crystal & case & functional & q$_{Bader}$(La) [e] & sum of the Bader charges of the ligands [e] & outward relaxation of the La atom [Å] & smallest bond length linking the lanthanum atom to the surface [Å] & number of unbroken bonds between the La atom and the surface \\
\hline
LaF$_{3}$(0001) & top La atom (originally bonded to 9 F) carrying 2 HCOO (the surface has 2 F fewer), 1.33 nm² supercell & r2SCAN+rVV10 & 2.39 & -1.55 & 0.09 & 2.42 & 8 \\
LaCl$_{3}$(10-10) & top La atom (originally bonded to 8 Cl) carrying 2 H (the surface has 2 Cl fewer), 1.96 nm² supercell & r2SCAN+rVV10 & 2.10 & -1.27 & -0.24 & 2.82 & 6 \\